r2SCAN predicts that NaBiCd2Se4 (space group P-3m1) (element: Na) has a sodium binding energy (weakest-bound atom) of 3.25 eV, a Na extraction potential at the weakest-binding occupied site of 3.25 V, a partial atomic volume of the most easily extracted sodium atom of 2.5 Å^3 and a M_tot(cell with one Na atom removed) − M_tot(pristine cell) of 0.00 μ_B. r2SCAN gives Na5InO4 (space group Pmmn) (element: Na) a sodium binding energy (weakest-bound atom) of 3.58 eV, a Na extraction potential at the weakest-binding occupied site of 3.58 V, a partial atomic volume of the most easily extracted sodium atom of -0.2 Å^3 and a M_tot(cell with one Na atom removed) − M_tot(pristine cell) of 1 μ_B. r2SCAN predicts that Na7LiGe2O8 (space group P1) (element: Na) has a sodium binding energy (weakest-bound atom) of 4.17 eV, a Na extraction potential at the weakest-binding occupied site of 4.17 V, a partial atomic volume of the most easily extracted sodium atom of -5.6 Å^3 and a M_tot(cell with one Na atom removed) − M_tot(pristine cell) of 1 μ_B.